When Sr3CoFe2O9 (C2/m, no. 12) is calculated with r²SCAN+U, the volume magnetization μ0M is 0.75 T and the DOS spin polarization at EF is 99 %.
When Sr2CaP2 (Ibam) is calculated with r²SCAN+rVV10, the Vzz at the Sr nucleus is -7.14 ×10²¹ V/m², the asymmetry parameter η of the Sr EFG tensor is 0.08, the magnitude of the Sr quadrupole coupling constant is 52.6 MHz, the highest Sr NQR frequency is 8.77 MHz, the Vzz at the Ca nucleus is 2.23 ×10²¹ V/m² and the asymmetry parameter η of the Ca EFG tensor is 1.
We ran r²SCAN+U on Sr2NiF6 (P42/mnm, no. 136) and found that its Bader volume averaged over Sr sites is 17.5 Å^3, its Bader volume averaged over Ni sites is 9.1 Å^3 and its Bader volume averaged over F sites is 17.0 Å^3.
We ran r2SCAN on V5CoPt4 (P4/mmm, no. 123) and found that its first-neighbor distance r(V–Co) is 2.53 Å, its distance between nearest platinum atoms is 2.70 Å and its distance between nearest vanadium atoms is 2.70 Å.
When VO(SeO4) (C2/c) is calculated with r2SCAN, the elastic constant C11 is 228 GPa, the elastic constant C12 is 38.7 GPa, the elastic constant C13 is 91.4 GPa, the elastic constant C22 is 61.7 GPa, the elastic constant C23 is 35.7 GPa and the elastic constant C33 is 248 GPa.
When Rb2HgSe2 (Ibam, no. 72) is calculated with r²SCAN+rVV10, the elastic constant C44 is 3.1 GPa, the elastic constant C55 is 7.7 GPa and the elastic constant C66 is 6.6 GPa.
When Sr2RhCu (R3m, no. 160) is calculated with r²SCAN+rVV10, the Vzz at the Rh nucleus is 2.88 ×10²¹ V/m², the asymmetry parameter η of the Rh EFG tensor is 0.00, the Vzz at the Cu nucleus is 2.48 ×10²¹ V/m², the asymmetry parameter η of the Cu EFG tensor is 0.00, the magnitude of the Cu quadrupole coupling constant is 13.2 MHz and the highest Cu NQR frequency is 6.60 MHz.
We ran HSE06 on Tl2PaPuS4 (P2/m, no. 10) and found that its calculated smallest valence-to-conduction band separation at the same k-point is 0.37 eV.